reaction HF + Ge(OH)2(OGeH3)2 → GeH3(OH) + GeF(OH)2(OGeH3) in aqueous solution, undissociated solutes at 1 mol L⁻¹ in pure water, no explicit solvent molecules / ωB97M-V/SMD//B3LYP-D4 (remark: checked against only a few measurements; the continuum hydrates HF too weakly) / Gibbs energy of reaction at 25 °C -23.9 kJ/mol / electronic energy of reaction -15.8 kJ/mol
aqueous H2O + Ge(OH)3(NHGe(OH)3) reaction that gives Ge(OH)3(NH2) + Ge(OH)4, undissociated solutes at 1 mol L⁻¹ in pure water, no explicit solvent molecules / r2SCAN-D4/SMD//B3LYP-D4 (remark: checked against only a few measurements) / Gibbs energy of reaction at 25 °C -25.4 kJ/mol
the aqueous reaction H2O + H16O2Si10 (SMILES O[Si]1(O)[SiH]2[SiH2][SiH]3[SiH2][SiH]([SiH2]2)[SiH2][SiH]1[SiH2]3) → H18O3Si10 (SMILES O[Si](O)(O)[SiH]1[SiH2][SiH]2[SiH2][SiH2][SiH2][SiH]([SiH2]2)[SiH2]1), undissociated molecules at 1 mol/L in pure water, no explicit solvent / r2SCAN-D4/SMD//B3LYP-D4 (remark: checked against only a few measurements) / Gibbs energy of reaction at 25 °C -73.4 kJ/mol
aqueous H2O2 + Ti(OH)2(OOH)(NHTi(OH)3) reaction that gives Ti(OH)2(OOH)2 + Ti(OH)3(NH2), undissociated solutes at 1 mol L⁻¹ in pure water, no explicit solvent molecules / ωB97M-V/C-PCM//B3LYP-D4 (remark: checked against only a few measurements) / Gibbs energy of reaction at 25 °C -57.0 kJ/mol
reaction H2O2 + GeH(GeH3)(SiH3)2 → H2O + GeH(SiH3)2(OGeH3) in aqueous solution, undissociated solutes at 1 mol L⁻¹ in pure water, no explicit solvent molecules / DLPNO-CCSD(T)/CBS//B3LYP-D4 plus ωB97M-V/SMD solvation (remark: checked against only a few measurements) / Gibbs energy of reaction at 25 °C -334.6 kJ/mol
reaction H3PO4 + SiH2(OH)(OSiH3) → P(O)(OH)2(OSiH2OH) + SiH3(OH) in aqueous solution, undissociated solutes at 1 mol L⁻¹ in pure water, no explicit solvent molecules / PBE0-D3(BJ)/SMD//B3LYP-D4 (remark: checked against only a few measurements) / Gibbs energy of reaction at 25 °C 10.6 kJ/mol
aqueous reaction H2F2O2Si2 (SMILES F[Si]1(F)O[SiH2]O1) + H2O → SiF2(OH)(OSiH2OH), undissociated solutes at 1 mol L⁻¹ in pure water, no explicit solvent molecules / r2SCAN-D4/SMD//B3LYP-D4 (remark: checked against only a few measurements) / Gibbs energy of reaction at 25 °C -110.7 kJ/mol
solution-phase reaction HCl + Ga(OH)2(OGaF(OH)(H2O))(H2O) → GaFCl(OH)(H2O) + Ga(OH)3(H2O) (H2O solvent), undissociated solutes at 1 mol L⁻¹ in pure water, no explicit solvent molecules / r2SCAN-D4/SMD//B3LYP-D4 (remark: checked against only a few measurements) / Gibbs energy of reaction at 25 °C -21.8 kJ/mol